## YScCSe(11-20) surface [R3m, no. 160], 8.9 Å thick film
hybrid DFT (HSE06) results
ionization potential: 4.19 eV

## MnGaSi [I4/mmm, no. 139]
DFT (PBEsol) results
elastic constant C33: 260.1 GPa
elastic constant C44: 59.31 GPa
Poisson's ratio (Hill average): 0.278
longitudinal speed of sound in a polycrystal: 6.318 km/s
transverse speed of sound in a polycrystal: 3.504 km/s
elastic Debye temperature: 492.2 K

## BeZnGe2N4 [Ama2, no. 40]
vdW-DF2 results
mean electron effective mass: 0.23 electron masses

## Y2Pd4ZnSi3 [P-4m2, no. 115], neutral missing Si atom (v_Si) (5-fold site), supercell size: 30 atoms
DFT (r2SCAN) results
density of states within about 0.4 eV of the Fermi level: 0.491 states/eV per atom

## Be3Zn3SeTe5 [P3m1, no. 156], I on the Te site (I_Te) (site 5 of 5), site fraction 1/15
DD-r2SCANH results
calculated gap between filled and empty levels: 0.000 eV

## Mg2C3(100) surface [C2/m, no. 12], 4.7 Å thick film
hybrid DFT (HSE06) results
electron affinity: 2.45 eV

## Al2Ti2GeO9 [C2/m, no. 12], S on the O site (S_O) (site 3 of 7), site fraction 1/18
r2SCAN50 results
calculated widest gap near the Fermi level: 4.627 eV
calculated gap between filled and empty levels: 4.627 eV

## ordered MoSi0.5Ge1.5(010) surface [Cm, no. 8], 8.2 Å thick film
DFT-LDA results
calculated band gap: 0.00 eV